First-principles data

Task: estimate the r2SCAN meta-GGA result for rubidium metaborate [R-3c].
Answer: high-frequency dielectric constant ε∞ 2.35, ionic part of the relative permittivity 3.36, refraction index 1.53, refractive index anisotropy (Δn) 0.098, electronic zero-frequency reflectivity R(0) 0.044 and electronic dipole polarizability 4.79 Å³ per formula unit

Q: What does r2SCAN meta-GGA give for Ca(N3)2 [Fddd]?
A: The high-frequency dielectric constant ε∞ is 3.01, the ionic part of the relative permittivity is 4.13, the refraction index is 1.73, the refractive index anisotropy (Δn) is 0.387, the electronic zero-frequency reflectivity R(0) is 0.072 and the electronic dipole polarizability is 8.81 Å³ per formula unit.

Q: What does HSE06 hybrid DFT give for BaHBr [P4/nmm]?
A: The high-frequency dielectric constant ε∞ is 3.68, the refraction index is 1.92, the refractive index anisotropy (Δn) is 0.008, the electronic zero-frequency reflectivity R(0) is 0.099 and the electronic dipole polarizability is 8.42 Å³ per formula unit.

Q: What does r2SCAN meta-GGA give for Sr2NbN3 [Cmc21]?
A: The high-frequency dielectric constant ε∞ is 5.15, the ionic part of the relative permittivity is 6.28, the refraction index is 2.27, the refractive index anisotropy (Δn) is 0.036, the electronic zero-frequency reflectivity R(0) is 0.151 and the electronic dipole polarizability is 15.6 Å³ per formula unit.

Q: What does r2SCAN and r2SCAN+rVV10 give for CaLaCuSe3 [Cmcm]?
A: The high-frequency dielectric constant ε∞ is 7.01, the ionic part of the relative permittivity is 8.21, the refraction index is 2.65, the refractive index anisotropy (Δn) is 0.138, the electronic zero-frequency reflectivity R(0) is 0.204 and the electronic dipole polarizability is 23.7 Å³ per formula unit.

Q: What does HSE06 hybrid DFT give for Ba3MgRu2O9 [P63/mmc]?
A: The high-frequency dielectric constant ε∞ is 4.82, the refraction index is 2.20, the refractive index anisotropy (Δn) is 0.198, the electronic zero-frequency reflectivity R(0) is 0.140 and the electronic dipole polarizability is 27.3 Å³ per formula unit.

Q: What does r2SCAN meta-GGA give for YAM (YAM)?
A: The high-frequency dielectric constant ε∞ is 3.43, the ionic part of the relative permittivity is 10.3, the refraction index is 1.85, the refractive index anisotropy (Δn) is 0.031, the electronic zero-frequency reflectivity R(0) is 0.089 and the electronic dipole polarizability is 21.8 Å³ per formula unit.
In experiments on Y4Al2O9 (phase not stated), the refractive index is 1.76 (sputtered film, visible range).

Task: estimate the r2SCAN meta-GGA result for Mg7Al22O40 [Cm].
Answer: high-frequency dielectric constant ε∞ 2.95, ionic part of the relative permittivity 5.46, refraction index 1.72, refractive index anisotropy (Δn) 0.006, electronic zero-frequency reflectivity R(0) 0.070 and electronic dipole polarizability 60.7 Å³ per formula unit

Q: What does r2SCAN meta-GGA give for Y2O2(O2) [C2/m]?
A: The high-frequency dielectric constant ε∞ is 3.88, the ionic part of the relative permittivity is 7.73, the refraction index is 1.97, the refractive index anisotropy (Δn) is 0.140, the electronic zero-frequency reflectivity R(0) is 0.107 and the electronic dipole polarizability is 9.03 Å³ per formula unit.

Q: What does r2SCAN meta-GGA give for MgGe(SO4)3 [R3c]?
A: The high-frequency dielectric constant ε∞ is 2.51, the ionic part of the relative permittivity is 3.78, the refraction index is 1.58, the refractive index anisotropy (Δn) is 0.007, the electronic zero-frequency reflectivity R(0) is 0.051 and the electronic dipole polarizability is 17.3 Å³ per formula unit.

Task: estimate the HSE06 hybrid DFT result for double perovskite LiLa2NbO6.
Answer: high-frequency dielectric constant ε∞ 4.31, refraction index 2.07, refractive index anisotropy (Δn) 0.042, electronic zero-frequency reflectivity R(0) 0.122 and electronic dipole polarizability 16.1 Å³ per formula unit

Q: What does r2SCAN+U and HSE06 give for Mn4Nb2O9 [P-3c1]?
A: The high-frequency dielectric constant ε∞ is 4.62, the ionic part of the relative permittivity is 13.3, the refraction index is 2.15, the refractive index anisotropy (Δn) is 0.076, the electronic zero-frequency reflectivity R(0) is 0.133 and the electronic dipole polarizability is 22.9 Å³ per formula unit.

Q: What does HSE06 hybrid DFT give for Sr(NO3)2 [Fdd2]?
A: The high-frequency dielectric constant ε∞ is 2.40, the refraction index is 1.55, the refractive index anisotropy (Δn) is 0.134, the electronic zero-frequency reflectivity R(0) is 0.047 and the electronic dipole polarizability is 9.18 Å³ per formula unit.
In experiments on Sr(NO3)2 (Pa-3), the electronic permittivity is 2.46. In experiments on Sr(NO3)2 (cubic, Pa-3), the refractive index is 1.567 (at 589 nm).

Q: What does r2SCAN and PBEsol+U give for spinel magnesium thiochromite?
A: The high-frequency dielectric constant ε∞ is 8.20, the ionic part of the relative permittivity is 3.07, the refraction index is 2.86, the refractive index anisotropy (Δn) is 0.000, the electronic zero-frequency reflectivity R(0) is 0.233 and the electronic dipole polarizability is 22.2 Å³ per formula unit.

Q: What does r2SCAN+U+rVV10 and HSE06 give for K3NaFeCl6 [C2/c]?
A: The high-frequency dielectric constant ε∞ is 2.57, the ionic part of the relative permittivity is 3.00, the refraction index is 1.60, the refractive index anisotropy (Δn) is 0.005, the electronic zero-frequency reflectivity R(0) is 0.054 and the electronic dipole polarizability is 22.9 Å³ per formula unit.
Experimentally, K3NaFeCl6 (rinneite, R-3c) has a refractive index of 1.589 (at 589 nm) and a size of the birefringence of 0.001 (single crystal, at 589 nm).

Task: estimate the HSE06 hybrid DFT result for Ag2InAlO4 [P-3m1].
Answer: high-frequency dielectric constant ε∞ 4.77, refraction index 2.18, refractive index anisotropy (Δn) 0.058, electronic zero-frequency reflectivity R(0) 0.138 and electronic dipole polarizability 13.6 Å³ per formula unit

Task: estimate the r2SCAN and r2SCAN+rVV10 result for Ba2Mg2As3 [C2/m].
Answer: high-frequency dielectric constant ε∞ 8.78, ionic part of the relative permittivity 7.52, refraction index 2.96, refractive index anisotropy (Δn) 0.100, electronic zero-frequency reflectivity R(0) 0.245 and electronic dipole polarizability 34.2 Å³ per formula unit

Q: What does HSE06 hybrid DFT give for C3H5N5O3Zn [Cc]?
A: The high-frequency dielectric constant ε∞ is 2.72, the refraction index is 1.65, the refractive index anisotropy (Δn) is 0.227, the electronic zero-frequency reflectivity R(0) is 0.060 and the electronic dipole polarizability is 13.9 Å³ per formula unit.

Task: estimate the HSE06 hybrid DFT result for CuCoGaO4 [Imma].
Answer: high-frequency dielectric constant ε∞ 6.94, refraction index 2.63, refractive index anisotropy (Δn) 0.236, electronic zero-frequency reflectivity R(0) 0.202 and electronic dipole polarizability 11.4 Å³ per formula unit

Q: What does r2SCAN and HSE06 give for CuMnGaS3 [Cm]?
A: The high-frequency dielectric constant ε∞ is 5.94, the ionic part of the relative permittivity is 2.52, the refraction index is 2.44, the refractive index anisotropy (Δn) is 0.038, the electronic zero-frequency reflectivity R(0) is 0.175 and the electronic dipole polarizability is 17.4 Å³ per formula unit.

Q: What does r2SCAN+U and HSE06 give for Ba2SmMoO6 [P-1]?
A: The high-frequency dielectric constant ε∞ is 4.60, the ionic part of the relative permittivity is 32.5, the refraction index is 2.14, the refractive index anisotropy (Δn) is 0.032, the electronic zero-frequency reflectivity R(0) is 0.132 and the electronic dipole polarizability is 20.0 Å³ per formula unit.

Q: What does HSE06 hybrid DFT give for monoclinic silicon pyrophosphate?
A: The high-frequency dielectric constant ε∞ is 2.58, the refraction index is 1.60, the refractive index anisotropy (Δn) is 0.006, the electronic zero-frequency reflectivity R(0) is 0.054 and the electronic dipole polarizability is 8.95 Å³ per formula unit.

Q: What does HSE06 hybrid DFT give for Zr3GeO8 [I-42m]?
A: The high-frequency dielectric constant ε∞ is 4.49, the refraction index is 2.12, the refractive index anisotropy (Δn) is 0.073, the electronic zero-frequency reflectivity R(0) is 0.129 and the electronic dipole polarizability is 16.9 Å³ per formula unit.

Q: What does HSE06 hybrid DFT give for SrB5O7F3 [Cmc21]?
A: The high-frequency dielectric constant ε∞ is 2.27, the refraction index is 1.51, the refractive index anisotropy (Δn) is 0.098, the electronic zero-frequency reflectivity R(0) is 0.041 and the electronic dipole polarizability is 12.5 Å³ per formula unit.

Task: estimate the r2SCAN+U and HSE06 result for sodium tetrachlorocobaltate [Pnma].
Answer: high-frequency dielectric constant ε∞ 2.47, ionic part of the relative permittivity 2.08, refraction index 1.57, refractive index anisotropy (Δn) 0.034, electronic zero-frequency reflectivity R(0) 0.050 and electronic dipole polarizability 13.8 Å³ per formula unit
In the lab, Na2CoCl4 (Pnma) shows a refractive index of 1.58 (at 589 nm, greatest principal value).

Q: What does r2SCAN+U and HSE06 give for manganese(II) metaphosphate [C2/c]?
A: The high-frequency dielectric constant ε∞ is 2.57, the ionic part of the relative permittivity is 3.59, the refraction index is 1.60, the refractive index anisotropy (Δn) is 0.020, the electronic zero-frequency reflectivity R(0) is 0.054 and the electronic dipole polarizability is 9.37 Å³ per formula unit.
Experimentally, MnP2O6 (amorphous) has a refractive index of 1.577 (at 546.06 nm, melt-quenched glass).

Q: What does HSE06 hybrid DFT give for HfZrS4 [C2/m]?
A: The high-frequency dielectric constant ε∞ is 6.88, the refraction index is 2.62, the refractive index anisotropy (Δn) is 0.773, the electronic zero-frequency reflectivity R(0) is 0.201 and the electronic dipole polarizability is 22.0 Å³ per formula unit.

Q: What does r2SCAN meta-GGA give for potassium trivanadate [P21/m]?
A: The high-frequency dielectric constant ε∞ is 4.22, the ionic part of the relative permittivity is 13.2, the refraction index is 2.05, the refractive index anisotropy (Δn) is 0.457, the electronic zero-frequency reflectivity R(0) is 0.119 and the electronic dipole polarizability is 19.8 Å³ per formula unit.

Task: estimate the HSE06 hybrid DFT result for stannite copper zinc silicon sulfide.
Answer: high-frequency dielectric constant ε∞ 5.98, refraction index 2.45, refractive index anisotropy (Δn) 0.049, electronic zero-frequency reflectivity R(0) 0.176 and electronic dipole polarizability 21.3 Å³ per formula unit

Q: What does HSE06 hybrid DFT give for C6H4Cl2N2Ni [Pnma]?
A: The high-frequency dielectric constant ε∞ is 2.91, the refraction index is 1.71, the refractive index anisotropy (Δn) is 0.216, the electronic zero-frequency reflectivity R(0) is 0.068 and the electronic dipole polarizability is 17.7 Å³ per formula unit.

Task: estimate the r2SCAN meta-GGA result for Cs2PtC2 [P-3m1].
Answer: high-frequency dielectric constant ε∞ 6.27, ionic part of the relative permittivity 7.23, refraction index 2.50, refractive index anisotropy (Δn) 1.482, electronic zero-frequency reflectivity R(0) 0.184 and electronic dipole polarizability 22.3 Å³ per formula unit

Task: estimate the HSE06 hybrid DFT result for La4N2S3 [Pnnm].
Answer: high-frequency dielectric constant ε∞ 5.94, refraction index 2.44, refractive index anisotropy (Δn) 0.049, electronic zero-frequency reflectivity R(0) 0.175 and electronic dipole polarizability 31.9 Å³ per formula unit